Simulation summary

## TiNb3C2As2 in P3m1
BEEF-vdW results
computed band gap: 0.00 eV

## Al6N5P in R3
B1WC results
computed band gap: 3.74 eV